Calculated properties

A surface Hf atom (bonded to 6 O, and to O of the adsorbate; 1.9 Å below the adsorbate-free surface's top heavy atom) beside the adsorbed product of the step O-H* + AlMe2(OiPr) → O-AlMe(OiPr)* + CH4 on hydroxylated monoclinic (-111) HfO2 with surface densities of 2.3 × 10¹⁴ cm⁻² terminal OH, 2.3 × 10¹⁴ cm⁻² bridging OH and 2.3 × 10¹⁴ cm⁻² H2O (areal coverage of 0.76 per square nanometer) was studied in HSE06 ΔSCF on r²SCAN+rVV10 geometries (remark: its lab check passed, but had no case like this; its calibration, in a metal, may not carry over; the product may have lower forms; less sure for a transition metal in a compound), where its E_B(Hf 4f7/2) (adsorbate-free surface E_vac = 0, calibrated to one experimental line) equals 21.13 eV.